{"compound": "β-Si3N4(0001) surface terminated with 6.0 NH2 and 6.0 NH per nm²", "system": "band of the symmetric N-H stretch of weakly hydrogen-bonded NH2 bonded to Si (2 modes per cell) at the reacting site after the step N-H* + Mo(NtBu)2(NMe2)2 → N-Mo(NtBu)2(NMe2)* + HNMe2, 1.5 nm² surface cell", "method": "rev-vdW-DF2", "remark": "such values missed their lab check in r2SCAN+rVV10; the product may have lower forms", "harmonic vibrational frequency (intensity-weighted average) [cm⁻¹]": 3371}
{"compound": "(101) surface of α-cristobalite SiO2 with 4.9 Q³ silanols/nm²", "system": "band of the O-H stretch of weakly hydrogen-bonded OH bonded to Si (the lower in wavenumber of 2 such; 2 modes per cell) at the reacting site before the step O-H* + SiMe3(NMe2) → O-SiMe3* + HNMe2, 1.6 nm² surface cell", "method": "GGA-PBEsol", "remark": "such values missed their lab check in r2SCAN+rVV10", "harmonic vibrational frequency (intensity-weighted average) [cm⁻¹]": 3492}
{"compound": "(2×1) Si(001) with H termination everywhere else", "system": "gain peak (mostly the antisymmetric Ge-H stretch of GeH2 bonded to Ge and Si) in the infrared difference spectrum (after less before, reacting groups only, field normal to the surface, 20 cm-1 line width) of the step Ge2H6(g) → Ge2H5* + H* (at the two atoms of one dimer (bare Si and bare Si)), 2.4 nm² surface cell", "method": "r2SCAN+rVV10", "remark": "the product may have lower forms", "harmonic normal-mode frequency [cm⁻¹]": 2112}